Computed values

clean Ru(0001), band of the skeletal bend at C bonded to O and W (mixed with the skeletal bend at C bonded to O, two Ru and W; skeletal bend at W bonded to five C and four Ru; the lower in wavenumber of 2 such; 2 modes per cell) at the reacting site before the step W(CO)5* → W(CO)4* + CO* (earlier: W(CO)6 dissociates at its bond to CO), cell area 1.0 nm² / rev-vdW-DF2 (remark: such values missed their lab check in r2SCAN+rVV10) / intensity-weighted average harmonic wavenumber 357 cm^-1
gas-phase reaction CuBr2 → CuBr + Br / a collision-limit estimate on CCSD(T)//PBE0-D3(BJ) (remark: not checked against measurements; a large T1 diagnostic; the program warned about an electronic state) / log₁₀ of the upper-bound high-pressure-limit rate coefficient in s⁻¹ at 200 °C -5.4 / log₁₀ of the upper-bound high-pressure-limit rate coefficient in s⁻¹ at 300 °C -1.6 / log₁₀ of the upper-bound high-pressure-limit rate coefficient in s⁻¹ at 400 °C 1.0
Pb2ZrTiO6 (R3m), interstitial Fe / r2SCAN meta-GGA / Bader charge of the Fe atom in charge state +5 1.61 e / Bader charge of the Fe atom in charge state +4 1.64 e / Bader charge of the Fe atom in charge state +3 1.48 e / Bader charge of the Fe atom in charge state 0 0.73 e
zinc-blende InP (F-43m), Si on In's site next to a vacancy of P, charge +1, spin 1/2, about Cs symmetry, nucleus: In with 3 P at 2.59 to 2.67 Å and 1 In at 3.22 Å, 4.13 Å from the atom with the most spin, mean of 2 alike / PBEsol on HSE06 geometries (remark: the isotropic part lacks core polarization) / isotropic hyperfine coupling constant a_iso for ¹¹⁵In 230 MHz / b(¹¹⁵In) (A∥ = a + 2b) 5.96 MHz
(2×1)-reconstructed Si(100) surface with one Si–NH₂ and one Si–H per dimer, all Si–NH₂ on the same side of the row, C atom (in C5H2F6O2; bonded to H and 2 C) of reacted hexafluoroacetylacetone (enol) (inserted into a surface Si-Si bond), 0.85 nm⁻² coverage / r²SCAN ΔSCF on r²SCAN+rVV10 geometries (remark: its lab check passed, but had no case like this; other products may be lower) / E_B(C 1s) (adsorbate-free surface E_vac = 0, calibrated to one experimental line) 289.11 eV
HfO₂(001) (monoclinic, hydroxylated, bridging OH at 7.6 nm⁻²), O atom (in MoO2; bonded to Mo, and to Hf of the surface) of the adsorbed product of the step O-H* + O-MoO2Cl* → (O)2MoO2* + HCl (earlier: MoO2Cl2 binds at O-H and loses Cl as HCl), 0.95 nm⁻² coverage / r²SCAN on r²SCAN+rVV10 geometries (remark: the product may have lower forms) / ground-state QTAIM charge of O -1.01 e / Bader charge on core-ionised O, counting the hole's positive charge -0.66 e / change in adsorbate Bader electron population from the ground state to the core-hole state (overestimates electron transfer) 0.46
hexagonal La₂O₃ (P3̄m1), F replacing O complexed with N replacing O, charge 0, on the O site with 6 La at 2.73 Å and the O site with 4 La at 2.37 to 2.45 Å, atom: O with 4 La at 2.31 to 2.46 Å, 4.9 Å from the defect / r2SCAN meta-GGA / O Bader charge q (ground state) -1.36 e / Bader charge difference Δq of O (defective minus pristine crystal) 0.00 e
alpha-Al₂O₃ (R3̄c), Pt replacing Al, charge -2, spin 1/2, about C1 symmetry, nucleus: O with 4 Al at 1.86 to 1.99 Å, 2.82 Å from the atom with the most spin / r²SCAN on HSE06 geometries (remark: this charge is never the stable one; in a test radical the isotropic part was over 25% off the all-electron value) / ¹⁷O hyperfine coupling (A_xx + A_yy + A_zz)/3 -3.62 MHz / uniaxial hyperfine constant b of the oxygen-17 nucleus (A∥ = a + 2b) -1.26 MHz
first transition state of the Si-N bond-breaking wet-etch reaction of Si(NHSiH₃)₂(NH₂)-NH₂ (SiN_x cluster model) with aqueous H₂PO₄⁻, 3 further explicit waters, etchant at 1 mol/L, associative path; at this point: Si-O forms / B3LYP-D4/C-PCM / silicon–nitrogen separation along the bond to the leaving group 1.723 Å / modulus of the imaginary frequency ω_i 80 cm^-1 / Si···O distance for the bond being formed 2.391 Å / ∠(forming bond, bond to LG) 79 deg
a shorted capacitor of wurtzite Al0.67Sc0.33N (0001) on Pt(111) and under W(110), 8 cation planes thick, ordered alloy with zigzag chains of the rarer cation, fcc Pt and bcc W strained to fit the film, abrupt single-domain model, polarized toward the top interface / RPBE on r²SCAN+rVV10 geometries (remark: not checked against measurements; an electrode reconstructed) / out-of-plane electric field E_z inside the film (negative if antiparallel to P) -1.8 MV/cm
cubic CuBe (Pm3̄m), under uniaxial tension along [110], all other stress components relaxed / RPBE / true tensile stress σ at ε = 1% 1.82 GPa / true tensile stress σ at ε = 2.5% 4.46 GPa / true tensile stress σ at ε = 5% 8.87 GPa
wurtzite GaN (P6₃mc), Ca replacing Ga complexed with H in an interstitial position, charge +1, spin 1/2, about C1 symmetry, nucleus: N with 3 Ga at 1.96 to 1.98 Å and 1 Ca at 2.28 Å, with the most spin / HSE06 hybrid DFT / ¹⁴N principal hyperfine coupling constant (smallest in magnitude) -8.67 MHz / ¹⁴N HFC principal value A_ii (second largest in magnitude) -8.74 MHz / ¹⁴N HFC tensor principal value of greatest magnitude 97.2 MHz / core-polarization correction to the ¹⁴N Fermi-contact hyperfine coupling -35.9 MHz
monoclinic ZrO₂, Os replacing Zr, charge 0, spin 1, about C1 symmetry, nucleus: Os with 6 O at 1.92 to 2.15 Å, part of the defect and with the most spin / DD-PBE0 on HSE06 geometries / Voronoi spin population of the atom 1.508 electrons
reaction Si₃H₈* → SiH₃SiHSiH₃* + H* on Si-terminated tetragonal MoSi₂(112) precovered with 2.4 (CH₃)₃CN per nm², surface cell area 1.65 nm² / rev-vdW-DF2 (remark: not checked against measurements; the layer rearranges into a higher form than its reference, and a lower one may exist) / reaction energy at infinite separation of the adsorbed species -0.83 eV
α-cristobalite SiO2(101) with 4.9 single silanols per nm², reaction O-Sb(NMe2)2* + H2O → O-Sb(NMe2)(OH)* + HNMe2 (co-reactant's ligand exchange; following O-H* + Sb(NMe2)3 → O-Sb(NMe2)2* + HNMe2; the grafted Sb is bonded to one O of the surface), 1.63 nm² cell / rev-vdW-DF2//r²SCAN+rVV10 (remark: r2SCAN+rVV10 missed its lab check on barriers; a higher saddle may lie on the way; other bonds change too; the saddle covers only a later part of the step; the saddle covers only part of the step) / reverse barrier from the adsorbed products 0.38 eV
RhAl (CsCl-type), defect-free bulk, tensile test along the (111) normal at 0 K with fixed in-plane lattice parameters and no shear, slip prevented by using the smallest cell, tension taken as positive / RPBE / normal stress at 30% elongation 25.3 GPa / normal stress at 33% elongation 25.0 GPa / normal stress at 36% elongation 24.8 GPa
amorphous In-Ga-Zn oxide (In:Ga:Zn = 1:4:1), O atom (bonded to 3 Ga; 3.41 Å from the defect) at an O vacancy holding one H (charge +1; as H on metal; the missing O was bonded to 2 Ga and 1 Zn; nearest metals Zn at 1.6 Å, Ga at 1.7 Å, Ga at 3.1 Å, Ga at 3.1 Å and Ga at 3.3 Å) / r2SCAN meta-GGA (remark: such values missed their lab check; a learned potential made the glass) / ¹⁷O C_Q 5.41 MHz / EFG tensor asymmetry 0.03
V_O with 2 added F near the a-SiO₂/a-InGaZnO₄ interface, within non-crystalline SiO₂, 0.3 Å from interface no. 1 / HSE06 hybrid DFT (remark: one site in one model; its depth differs with its charge; not checked against measurements) / binding energy of 2 F relative to free atoms (positive = bound), in charge state 0 before and after 9.60 eV
amorphous In-Ga-Zn oxide (In:Ga:Zn = 3:1:1), Ga atom (neighbours O at 1.84, 1.90 and 1.91 Å; nearest metal In at 3.03 Å; 1.87 Å from the defect) with the most spin in its sphere at an O vacancy with one H 2.2 Å away (charge 0; as H on metal; the missing O was bonded to 2 In and 1 Ga; the metals nearest to the vacant site are In at 1.7 Å, Ga at 1.9 Å, In at 2.9 Å, Zn at 3.2 Å and In at 3.4 Å) / LAK on r²SCAN geometries (remark: not checked against measurements; a learned potential made the glass; it may ionize in a larger cell; the isotropic part lacks core polarization; this form is never the stable one in HSE06) / A_iso(⁶⁹Ga) 1203 MHz / ⁶⁹Ga hyperfine tensor eigenvalue closest to zero 1152 MHz / intermediate-magnitude principal value of the ⁶⁹Ga hyperfine tensor 1154 MHz / principal value of A(⁶⁹Ga) with the largest magnitude 1304 MHz
orthorhombic Si₂N₂O (Cmc2₁), Co replacing Si, charge -1, spin 2, about C1 symmetry, nucleus: N with 2 Si at 1.68 Å and 1 Co at 1.88 Å, 1.88 Å from the atom with the most spin, mean of 2 alike / r²SCAN on HSE06 geometries (remark: in a test radical the isotropic part was over 25% off the all-electron value) / ¹⁴N isotropic hyperfine coupling constant 9.25 MHz / dipolar hyperfine coupling T of ¹⁴N (A∥ = A_iso + 2T) -1.34 MHz
cubic ordered Ga₀.₈₇₅Al₀.₁₂₅As (F4̄3m), Ta replacing Al, atomically ordered alloy / HSE06 hybrid DFT (remark: spin-orbit coupling matters here, and is left out; less sure for a partly filled d or f shell) / (0/+) CTL above the VBM 0.62 eV / (0/+) CTL below the CBM 0.86 eV
cubic diamond (C), Be substitutional complexed with H in an interstitial position, charge 0, spin 1/2, about Cs symmetry, nucleus: Be with 1 H at 1.25 Å and 4 C at 1.58 to 1.87 Å, part of the defect, 1.8 Å from the atom with the most spin / HSE06 hybrid DFT (remark: probably depends on the cell's size) / isotropic part of the beryllium-9 hyperfine coupling tensor 1.07 MHz / ⁹Be anisotropic hyperfine parameter b (A∥ = a + 2b) -2.88 MHz / ⁹Be quadrupole coupling constant -2.54 MHz / asymmetry parameter of the electric-field-gradient (EFG) tensor 0.38 / Voronoi spin population of the atom 0.075 electrons / s-orbital spin population in the atom's PAW sphere 0.001 electrons
Pd_3 on clean rutile TiO₂(110), most stable flat-lying geometry / r²SCAN+rVV10 (remark: depends on the slab's thickness) / r_min(Pd-Pd) within the cluster 2.52 Å / min. distance to a surface oxygen atom 2.20 Å / net Bader charge of the cluster 0.42 e / m_s of the cluster (Hirshfeld, net) 1.8 Bohr magnetons / E_adh (vs. isolated cluster at its as-adsorbed geometry, positive if bound) 3.90 eV
the gas-phase dissociation WCl5(NMe3) → WCl5 + NMe3 / PBE0-D3(BJ)//ωB97X-D3(BJ) (remark: not checked against measurements) / bond dissociation energy at 0 K 1.04 eV